Calculated properties

| formula | space group | case | functional | result |
|---|---|---|---|---|
| Fe3Co4PtPd4 | Pmm2, no. 25 | ε_biax = -0.75% in the (010) plane | MACE-MPA-0 (machine-learned potential) | strain-induced change in total energy 1.146 meV atom⁻¹; mean biaxial stress (tension positive) -1.852 GPa |
| rock-salt caesium fluoride | - | ε_biax = +3% in the (001) plane | r2SCAN | strain-induced change in total energy 6.769 meV atom⁻¹; mean biaxial stress (tension positive) 1.412 GPa |
| HfZrCSe | R3m, no. 160 | ε_biax = -1.2% in the (0001) plane | WC | strain-induced change in total energy 4.779 meV atom⁻¹; mean biaxial stress (tension positive) -3.939 GPa |
| InGaAl2N4 | Cm | -1.2% uniaxial strain along [010] | PBEsol | strain-induced change in total energy 1.434 meV atom⁻¹; σ (uniaxial, tension positive) -3.147 GPa |
| ZrTa3Si4 | Pm, no. 6 | shear strain of +3.6% between the [001] and [010] directions | PET-OMat-S (machine-learned potential) | strain-induced change in total energy 9.260 meV atom⁻¹; shear stress σs 5.171 GPa |
| anti-K2NiF4-type Ca4Bi2O | - | uniaxially strained by +1.5% along [001] | MACE-MPA-0+D3(BJ) (machine-learned potential) | strain-induced change in total energy 1.253 meV atom⁻¹; σ (uniaxial, tension positive) 1.016 GPa |
| rutile-type iridium(IV) oxide | - | ε_biax = -1.5% in the (001) plane | PET-OMAD-S (machine-learned potential) | strain-induced change in total energy 7.274 meV atom⁻¹; mean biaxial stress (tension positive) -7.602 GPa |
| Co3Pd | Imm2 | -2.4% biaxial strain in the (010) plane | PET-OMat-S (machine-learned potential) | strain-induced change in total energy 16.41 meV atom⁻¹; mean biaxial stress (tension positive) -9.083 GPa |